DFT results

Formula & Symmetry & System & Theory & WF [eV] & measured \\
\hline
Co1 Fe1 & - & (110) surface slab, about 8 Å thick, with Al for the outermost Co & PBEsol & 4.54 & - \\
silicon ditelluride & - & neutral silicon-site vacancy in a sheet, 36-atom cell & vdW-DF-C09 & 4.97 & - \\
Nb1 O4 Ti1 & Cmmm, orthorhombic & (010) surface plane, 10.1 Å film & r2SCAN & 4.10 & - \\
Hf1 Se4 Sn1 & I4$_{1}$/a, tetragonal & (001) surface plane, 6.9 Å film & PBE & 5.96 & - \\
Ag1 Al3 Cu2 & P2/m, monoclinic & (110) surface plane, 7.1 Å film & PBEsol & 4.44 & - \\
CdSnPAs & R3m & (11-20) surface, 6.4 Å film & PBEsol & 5.09 & - \\
trigonal tellurium & P3$_{2}$21, trigonal & (0001) surface plane, 4.0 Å film & PBEsol & 4.18 & Te (P3121): work function 4.7 eV (polycrystal, preferred literature value) \\
Li2 Sn5 & P4/mbm, tetragonal & (100) surface plane, 5.1 Å film & r2SCAN & 3.78 & - \\
platinum diselenide & - & substitutional chlorine on the selenium site in a sheet, 1 in 24 & PBEsol & 4.52 & - \\
tetragonal tungsten disilicide & - & (110) surface plane, 9.1 Å film & PBEsol & 4.42 & WSi2 (I4/mmm): work function 4.7 eV (300 K) \\
PtNi3Al4 & P4/mmm & (110) surface, 4.1 Å film & PBEsol & 4.90 & - \\
CdGeP2 & R3m & (11-20) surface, 6.0 Å film & PBEsol & 5.21 & - \\